First-principles data

- SrCa3MgIn3 (space group R3m): r²SCAN density ρ 3.986 g cm⁻³, average nearest-neighbor distance 3.321 Å, length of lattice vector a 5.531 Å, c-axis lattice parameter 27.21 Å, mean bond length at the Sr site for 8-fold coordination 3.451 Å, mean bond length at the Ca site for 8-fold coordination 3.376 Å
- FeGa5 (space group I4/mcm), Si substituting for Ga (2-fold site), site fraction 1/20: HSE06 density of electronic states g(E) within roughly 0.4 eV on either side of the Fermi level 0.288 states/eV per atom, spin polarization ratio near the Fermi energy -26.98 %, maximum spin magnetic moment on a single atom 2.623 μ_B